First-principles data

| crystal | space group | case | theory | remark | result |
|---|---|---|---|---|---|
| Ir3Rh3TiAl | Fmmm | - | DFT-r2SCAN | - | density of states within about 0.4 eV of the Fermi level 0.765 states/eV per atom; energy of mixing from Ir3Rh3Al2 and Ir3Rh3Ti2 in the Pmmm structure -12.51 meV/atom |
| Zn2In2O5 | R3m | (11-20) surface, 3.4 Å film | DFT-HSE06 | - | mean distance to the nearest neighbour 1.970 Å; distance between the film's outermost nuclei 2.119 Å; shortest distance between two atoms 1.888 Å |
| AuCu3Pd2 (110) surface | P4/mmm | 8.6 Å thick | DFT-r2SCAN | - | surface energy 1.4 J/m2 |
| Al2CaO4 | P2_1/m | Te_Ca, 1/4 substitution | DFT-PBEsol | - | calculated widest gap near the Fermi level 2.136 eV; calculated gap between filled and empty levels 2.136 eV |
| AgPt2Sn4 | R-3m | Al_Sn (4-fold site), 1/16 substitution | DFT-r2SCAN | - | lattice constant a 4.382 Å; lattice constant c 27.66 Å; mean distance from the doped site to its 4 nearest neighbours 2.623 Å; change in volume per atom -1.524 % |
| AlZn3Zr4 (110) surface | P4/mmm | 8.6 Å thick | DFT-HSE06 | - | calculated band gap 0.0 eV |
| La2Ni3Si2 (001) surface | C2/m | 11.9 Å thick | DFT-HSE06 | doubtful: it includes the strain energy of another functional's geometry | surface energy 1.3 J/m2 |
| CrV8W3 | C2/m | - | SevenNet-l3i5 (machine-learned potential) | - | volume 14 Å³/atom |
| BiCa2O7Sb | Imma | - | DFT-HSE06 | - | density 5.877 g/cm³; mean distance to the nearest neighbour 2.073 Å; lattice constant a 7.471 Å; lattice constant b 10.42 Å; lattice constant c 7.593 Å; mean distance from Bi to its 6 nearest neighbours 2.058 Å |
| Al3GePt4Y2 | P-4m2 | Al_Pt^0 (site 2 of 3), 30-atom simulation cell, with respect to the elemental phases | DFT-r2SCAN | - | formation energy 1.5 eV |
| Co2Cr2Ni3Pt | Fmmm | - | DFT-HSE06 | doubtful: the cell isn't fully relaxed | density of states within about 0.4 eV of the Fermi level 0.374 states/eV per atom; spin polarisation near the Fermi level 5.84 %; largest spin moment on one atom 3.613 μB |
| Ge3O8Ti | Pmmm | Sb_Ge (site 2 of 3), 1/9 substitution | DD-RSH-CAM | - | calculated gap between filled and empty levels 0.000 eV |
| Ti3NbC2N2 | R3m | P substituting for C (next to 6 Ti), 1 in 8 | DFT-PBEsol | - | density of states within about 0.4 eV of the Fermi level 0.363 states/eV per atom |
| N2WZn | P6_3mc | - | DFT-HSE06 | - | density of states within about 0.4 eV of the Fermi level 0.014 states/eV per atom |
| CoPtSe4 | P2/m | atomically thin sheet, 3L | DFT-PBEsol | - | density of states within about 0.2 eV of the Fermi level 0.565 states/eV per atom |
| AlGa2InO6 (11-20) surface | R-3 | 7.8 Å thick | TM | - | calculated band gap 2.3 eV |
| Ge2NiSr | P2/m | V_Ge^0 (site 3 of 3), 32-atom simulation cell, with respect to the elemental phases | r2SCAN+rVV10 | - | formation energy 1.9 eV |
| AsCrTe (100) surface | Pca2_1 | 12.6 Å thick | SCAN+rVV10 | doubtful: it includes the strain energy of another functional's geometry | surface energy 0.9 J/m2 |
| Bi2Ir (001) surface | C2/m | 11.4 Å thick | DFT-HSE06 | - | work function 4.0 eV |
| As4Cd | P2_1/c | Ge_As (4-fold site), 1/24 substitution | DFT-r2SCAN | - | substitution energy 0.6 eV |
| TiCuGeSi | P4/nmm | - | DFT-r2SCAN | - | lattice constant a 3.607 Å; lattice constant c 8.724 Å; density 6.208 g/cm³; mean distance to the nearest neighbour 2.530 Å; shortest distance between two atoms 2.462 Å |
| AlLa2Si (100) surface | P2_1/m | 17.5 Å thick | DFT-HSE06 | - | density of states within about 0.2 eV of the Fermi level 0.829 states/eV per atom |
| Ca2Ga3Ru (10-10) surface | P6_3/mmc | 4.7 Å thick | DFT-r2SCAN | - | mean distance to the nearest neighbour 2.728 Å; distance between the film's outermost nuclei 3.325 Å; shortest distance between two atoms 2.558 Å |
| Ag2Al8Cu3 | Cmmm | Pt_Ag, 1/4 substitution | DFT-PBEsol | - | substitution energy -2.7 eV |
| AuBaSc (100) surface | P4/nmm | 12.0 Å thick | BEEF-vdW | - | calculated band gap 0.0 eV |
| Ir7Zn | Fm-3m | V_Ir^0 (next to 12 Ir), calculated in a cell of 32 atoms | HISS | - | density of states within about 0.4 eV of the Fermi level 0.560 states/eV per atom |
| SrLa2Cu4Ag2 | Amm2 | - | DFT-PBEsol | - | calculated band gap 0.0 eV |
| AlPd4Ti3 | Pmma | Ti_Al^0, calculated in a cell of 32 atoms | DFT-PBEsol | - | density of states within about 0.4 eV of the Fermi level 1.036 states/eV per atom; spin polarisation near the Fermi level 1.73 %; net spin moment of the cell 1.363 μB; largest spin moment on one atom 0.299 μB |
| FeLiO6Sn2 | C2/c | - | LDA+U | not the ground state | magnetic moment 0.5 μB/atom |
| C27Nb2Si25 | R3m | dopants on mutually distant sites | DFT-r2SCAN | - | shortest distance between the two Nb atoms 5.385 Å |
| Mo4Nb (010) surface | Fmmm | 6.7 Å thick | DFT (LDA) | - | density of states within about 0.2 eV of the Fermi level 1.003 states/eV per atom |
| AuPt3Zn2 (110) surface | P4/mmm | 4.0 Å thick | DFT-HSE06 | - | calculated band gap 0.0 eV |